Simulation summary

- Ni3Al (Pm-3m), chlorine interstitial defect, P_Cl2 = 1 bar, solid solution only, compounds not considered: PBEsol on rescaled r²SCAN geometries (remark: not checked against measurements; run without spin, though r2SCAN would give the crystal moments; the small cell strains the interstitial, raising its energy) common logarithm of the equilibrium Cl-to-host atom ratio in solid solution at 100 °C -53.2, common logarithm of the equilibrium Cl-to-host atom ratio in solid solution at 400 °C -31.5, common logarithm of the equilibrium Cl-to-host atom ratio in solid solution at 800 °C -21.4
- Rh (Fm-3m), one chlorine atom captured by a single vacancy, vacancies in thermal equilibrium, HCl and H2 partial pressures of 1 bar each, neglecting compound formation: RPBE on rescaled r²SCAN geometries (remark: not checked against measurements) common logarithm of the equilibrium Cl-to-host atom ratio in solid solution at 100 °C -56.8, common logarithm of the equilibrium Cl-to-host atom ratio in solid solution at 400 °C -33.0, common logarithm of the equilibrium Cl-to-host atom ratio in solid solution at 800 °C -21.8
- ZrN (Fm-3m), chlorine interstitial defect, Cl on the N site with the host atom pushed off it, p(Cl2) = 1 bar, assuming no compound formation: RPBE on rescaled r²SCAN geometries (remark: not checked against measurements; the small cell strains the interstitial, raising its energy) common logarithm of the equilibrium Cl-to-host atom ratio in solid solution at 100 °C -94.4, common logarithm of the equilibrium Cl-to-host atom ratio in solid solution at 400 °C -54.3, common logarithm of the equilibrium Cl-to-host atom ratio in solid solution at 800 °C -35.6
- Ta (Im-3m), chlorine interstitial defect, P_Cl2 = 1 bar, solid solution only, compounds not considered: r²SCAN+rVV10 on rescaled r²SCAN geometries (remark: not checked against measurements) common logarithm of the equilibrium Cl-to-host atom ratio in solid solution at 100 °C -22.4, common logarithm of the equilibrium Cl-to-host atom ratio in solid solution at 400 °C -14.4, common logarithm of the equilibrium Cl-to-host atom ratio in solid solution at 800 °C -10.7
- ScAl (Pm-3m), chlorine interstitial defect, P_HCl = P_H2 = 1 bar, solid solution only, compounds not considered: r²SCAN (remark: not checked against measurements) common logarithm of the equilibrium Cl-to-host atom ratio in solid solution at 100 °C -29.8, common logarithm of the equilibrium Cl-to-host atom ratio in solid solution at 400 °C -18.8, common logarithm of the equilibrium Cl-to-host atom ratio in solid solution at 800 °C -13.6
- Ta2N (P-31m), chlorine interstitial defect, Cl on the N site with the host atom pushed off it, p(HCl) = p(H2) = 1 bar, assuming no compound formation: PBEsol on rescaled r²SCAN geometries (remark: not checked against measurements; the lowest interstitial has a host atom off its site, which may take a high barrier to reach) common logarithm of the equilibrium Cl-to-host atom ratio in solid solution at 100 °C -85.0, common logarithm of the equilibrium Cl-to-host atom ratio in solid solution at 400 °C -49.7, common logarithm of the equilibrium Cl-to-host atom ratio in solid solution at 800 °C -33.2
- TiN (Fm-3m), chlorine interstitial defect, Cl on the N site with the host atom pushed off it, p(Cl2) = 1 bar, assuming no compound formation: RPBE on rescaled r²SCAN geometries (remark: not checked against measurements; the small cell strains the interstitial, raising its energy) common logarithm of the equilibrium Cl-to-host atom ratio in solid solution at 100 °C -115.5, common logarithm of the equilibrium Cl-to-host atom ratio in solid solution at 400 °C -65.8, common logarithm of the equilibrium Cl-to-host atom ratio in solid solution at 800 °C -42.7
- CoAl (Pm-3m), chlorine interstitial defect, P_Cl2 = 1 bar, solid solution only, compounds not considered: r²SCAN+rVV10 on rescaled r²SCAN geometries (remark: not checked against measurements; run without spin, though r2SCAN would give the crystal moments; the small cell strains the interstitial, raising its energy) common logarithm of the equilibrium Cl-to-host atom ratio in solid solution at 100 °C -107.2, common logarithm of the equilibrium Cl-to-host atom ratio in solid solution at 400 °C -61.4, common logarithm of the equilibrium Cl-to-host atom ratio in solid solution at 800 °C -40.1
- AuAl2 (Fm-3m), chlorine interstitial defect, P_Cl2 = 1 bar, solid solution only, compounds not considered: r²SCAN+rVV10 on rescaled r²SCAN geometries (remark: not checked against measurements) common logarithm of the equilibrium Cl-to-host atom ratio in solid solution at 100 °C -32.2, common logarithm of the equilibrium Cl-to-host atom ratio in solid solution at 400 °C -19.3, common logarithm of the equilibrium Cl-to-host atom ratio in solid solution at 800 °C -13.2
- TiAl3 (I4/mmm), chlorine interstitial defect, P_Cl2 = 1 bar, solid solution only, compounds not considered: r²SCAN (remark: not checked against measurements) common logarithm of the equilibrium Cl-to-host atom ratio in solid solution at 100 °C -55.1, common logarithm of the equilibrium Cl-to-host atom ratio in solid solution at 400 °C -32.7, common logarithm of the equilibrium Cl-to-host atom ratio in solid solution at 800 °C -22.3
- CuAl2 (I4/mcm), chlorine interstitial defect, P_Cl2 = 1 bar, solid solution only, compounds not considered: PBEsol on rescaled r²SCAN geometries (remark: not checked against measurements) common logarithm of the equilibrium Cl-to-host atom ratio in solid solution at 100 °C -21.1, common logarithm of the equilibrium Cl-to-host atom ratio in solid solution at 400 °C -13.9, common logarithm of the equilibrium Cl-to-host atom ratio in solid solution at 800 °C -10.5
- TaC (Fm-3m), chlorine interstitial defect, Cl on the C site with the host atom pushed off it, p(Cl2) = 1 bar, assuming no compound formation: r²SCAN+rVV10 on rescaled r²SCAN geometries (remark: not checked against measurements; the small cell strains the interstitial, raising its energy) common logarithm of the equilibrium Cl-to-host atom ratio in solid solution at 100 °C -112.7, common logarithm of the equilibrium Cl-to-host atom ratio in solid solution at 400 °C -64.3, common logarithm of the equilibrium Cl-to-host atom ratio in solid solution at 800 °C -41.8
- Ni (Fm-3m), chlorine interstitial defect, FM, p(HCl) = p(H2) = 1 bar, compound formation neglected: PBEsol on rescaled RPBE geometries (remark: not checked against measurements) common logarithm of the equilibrium Cl-to-host atom ratio in solid solution at 100 °C -76.8, common logarithm of the equilibrium Cl-to-host atom ratio in solid solution at 400 °C -45.0, common logarithm of the equilibrium Cl-to-host atom ratio in solid solution at 800 °C -30.1
- TaN (P-62m), chlorine interstitial defect, Cl on the N site with the host atom pushed off it, p(Cl2) = 1 bar, assuming no compound formation: PBEsol on rescaled r²SCAN geometries (remark: not checked against measurements; the small cell strains the interstitial, raising its energy) common logarithm of the equilibrium Cl-to-host atom ratio in solid solution at 100 °C -91.7, common logarithm of the equilibrium Cl-to-host atom ratio in solid solution at 400 °C -53.0, common logarithm of the equilibrium Cl-to-host atom ratio in solid solution at 800 °C -34.9
- TiSi2 (Fddd), chlorine interstitial defect, Cl on the Si site with the host atom pushed off it, p(HCl) = p(H2) = 1 bar, assuming no compound formation: RPBE on rescaled r²SCAN geometries (remark: not checked against measurements) common logarithm of the equilibrium Cl-to-host atom ratio in solid solution at 100 °C -69.4, common logarithm of the equilibrium Cl-to-host atom ratio in solid solution at 400 °C -40.7, common logarithm of the equilibrium Cl-to-host atom ratio in solid solution at 800 °C -27.3
- Ir (Fm-3m), chlorine interstitial defect, P_Cl2 = 1 bar, solid solution only, compounds not considered: PBEsol on rescaled r²SCAN geometries (remark: not checked against measurements; the small cell strains the interstitial, raising its energy) common logarithm of the equilibrium Cl-to-host atom ratio in solid solution at 100 °C -117.2, common logarithm of the equilibrium Cl-to-host atom ratio in solid solution at 400 °C -67.3, common logarithm of the equilibrium Cl-to-host atom ratio in solid solution at 800 °C -44.0